Calculated properties

When PbLiNaK2O4 (Cm, #8) is calculated with GGA-PBEsol, the mean electron mass is 0.40 electron masses.
We ran GFN1-xTB (tight binding) on ordered CuCl0.5I0.25Br0.25 (I-4, #82) and found that its mean electron mass is 0.31 electron masses.